Computed values

According to DFT-PBE, wurtzite AlAs (P63mc) (-1% biaxial strain in the (10-10) plane) has an energy relative to the unstrained cell of 2.115 meV/atom and a mean in-plane stress, positive in tension of -1.433 GPa.
At the DFT-PBE level, rhombohedral vanadium trioxide (under an applied pressure of 15 GPa) shows a magnetic moment of 0.4 μB per atom.
At the DFT-PBEsol level, InGa2Al3N6 (P3m1, No. 156) (biaxially strained by -2.4% in the (11-20) plane, cell otherwise fixed) shows a mean distance to the nearest neighbour of 1.894 Å, a shortest distance from N to its first shell of neighbours of 1.842 Å and a longest distance from N to its first shell of neighbours of 2.132 Å.
At the WC level, a 2D slab of WSSe (ε = +4% along the shortest lattice translation, zero transverse strain) shows an ionization energy of 5.4 eV.
According to DFT-r2SCAN, silicon(IV) oxide (C2221, No. 20) (uniaxial strain ∥ [001]: +1%) has a longest distance from O to its first shell of neighbours of 1.614 Å and a mean transverse strain of 0.042 %.
At the DFT-PBE level, Mn6IrPt (P-6m2, No. 187) shows a formation energy of -0.2 eV per atom.
At the rVV10 level, InGa3N3Sb (P3m1, No. 156) (biaxial ε∥ = -2.4%, (0001) plane) shows a strain normal to the (0001) plane of 0.619 %.
According to DFT-r2SCAN, a sheet of In6Se5S (+2% uniaxial strain along a shortest lattice vector, other dimensions held) has an energy relative to the unstrained cell of 2.471 meV/atom and a uniaxial stress, positive in tension of 1.115 N/m.
According to SCAN, Pb2Ga (I4/mmm, No. 139) (remark: doubtful) has a density of states within about 0.2 eV of the Fermi level of 0.401 states/eV per atom and a mean Fermi velocity of 13.25 10⁵ m/s.
According to DFT-PBEsol, BC2O (Pmm2) (on the lattice of BC2N) has a mean distance to the nearest neighbour of 1.441 Å and a mean distance from the O site to its 4 nearest neighbours of 1.665 Å.
At the MEAM (force field) level, CuAu-type PtNi (under an applied pressure of 8 GPa) shows a volume of 13 Å³ per atom.
According to PET-MAD-S 1.6 (machine-learned potential), In3Ga2P4As (R3m, No. 160) has a formation energy of -0.4 eV per atom.
At the PET-OMat-S (machine-learned potential) level, Fe2BiAsO6 (R3, No. 146) shows a shear modulus (Hill average) of 21.50 GPa, a Young's modulus (Hill average) of 57.27 GPa, an elastic constant C11 of 143.5 GPa, an elastic constant C12 of 66.60 GPa, an elastic constant C13 of 8.44 GPa and an elastic constant C33 of 91.23 GPa.
At the DFT-PBEsol level, W4AlNi (R-3m, No. 166) shows a volume of 17 Å³ per atom.
At the DFT-PBEsol level, HfSi2O6 (C222) shows a density of 3.599 g/cm³, a mean distance to the nearest neighbour of 1.657 Å, a lattice constant a of 5.187 Å, a lattice constant b of 9.831 Å, a lattice constant c of 5.984 Å and a mean distance from the Hf site to its 4 nearest neighbours of 1.928 Å.
According to PBE+D3(BJ), ordered SnS1.5Se0.5 (Pm, No. 6) has a shortest distance from Se to its first shell of neighbours of 2.690 Å and a longest distance from Se to its first shell of neighbours of 2.693 Å.